First-principles data

Cl-terminated Si(100)-(2×1) (one Cl per dimer atom) vs. a-SiO2 (4.1 OH/nm²), initial uptake of (tert-butyl)phosphine with no inhibitor, under 10 Pa of precursor by transition-state theory on HSE06-D3(BJ)//r²SCAN+rVV10 (no better than guessing on published processes) (remark: r2SCAN+rVV10 missed its lab check on sticking probabilities; first steps on ideal surfaces, not a film's selectivity; one patch of a glass that a learned potential made; the limits are for a further step that takes 1 s or no time; the slab has a lower form; this approach missed its lab check on selectivity; uptake on Cl-terminated Si is rough; uptake on SiO2 may be too low) -> lower limit of log10 of the uptake rate on Cl-terminated Si over that on SiO2 (400 °C) 6.9, lower limit of log10 of the uptake rate on Cl-terminated Si over that on SiO2 (500 °C) 6.0, lower limit of log10 of the uptake rate on Cl-terminated Si over that on SiO2 (600 °C) 5.3, upper limit of log10 of the uptake rate on Cl-terminated Si over that on SiO2 (400 °C) 9.3, upper limit of log10 of the uptake rate on Cl-terminated Si over that on SiO2 (500 °C) 8.1, upper limit of log10 of the uptake rate on Cl-terminated Si over that on SiO2 (600 °C) 7.1